We ran PBE+D3(BJ) on a sheet of PtPI (P3m1) (4 layers) and found that its density of states within about 0.2 eV of the Fermi level is 0.373 states/eV per atom.

We ran DFT-LDA on strontium disilicide (I41/amd, tetragonal) and found that its density of states within about 0.2 eV of the Fermi level is 0.264 states/eV per atom.

When the (100) facet of AgAlCo4Ti2 (Cmmm, orthorhombic) (thickness t = 6.0 Å) is calculated with DFT (PBEsol), the density of states within about 0.2 eV of the Fermi level is 0.653 states/eV per atom.

We ran DFT-LDA on MgS2Sn (P4/mmm, tetragonal) and found that its density of states within about 0.2 eV of the Fermi level is 0.063 states/eV per atom.